At the r2SCAN + T-matrix and Boltzmann transport level, molybdenum substituting for carbon (MoC) in 4H-carborundum (4H phase, 1×10²⁰ cm⁻³ of off-center Mo_C(h) in the +2 charge state, akin to a vacancy-interstitial complex, without electron-phonon scattering, orientationally averaged) (remark: this method missed its lab check on dopants that give free carriers; the defect's scattering is probably a little low) shows a lattice thermal conductivity at 300 K (free paths limited by boundaries to 20 nm) of 20.2 W/(m K), a lattice thermal conductivity at 300 K (free paths limited by boundaries to 100 nm) of 35.7 W/(m K) and a lattice thermal conductivity at 300 K (free paths limited by boundaries to 1000 nm) of 54.5 W/(m K).

At the r2SCAN + T-matrix and Boltzmann transport level, Zn on Be's site in wurtzite BeO (P63mc) (neutral, 1e20 defects/cm³, averaged over directions) (remark: this method missed its lab check) shows a lattice thermal conductivity at 300 K (free paths limited by boundaries to 20 nm) of 44.7 W/(m K), a lattice thermal conductivity at 300 K (free paths limited by boundaries to 100 nm) of 95.4 W/(m K) and a lattice thermal conductivity at 300 K (free paths limited by boundaries to 1000 nm) of 142 W/(m K).